{"formula": "Si(100)-(2×1), with one F on each dimer atom", "case": "one impact of a neutral 25 eV Kr atom, incident along the normal, aimed at a point 0.1 Å from the highest Si atom, on a line that passes 0.59 Å from F 1.5 Å above the top and 0.10 Å from Si at the top, slab at 0 K", "xc": "RPBE on r2SCAN geometries", "remark": "not checked against measurements; one trajectory, not a mean", "lasting energy change (of the relaxed slab and whatever left it, at rest, over the untouched slab and the free projectile) [eV]": 6.21}